Calculated properties

1. Sc2YTe4, (001) film, thickness t ≈ 13 Å (ordered-cell indices), S substitution at the outermost Te sites: v2-sregTM workfunction 4.5 eV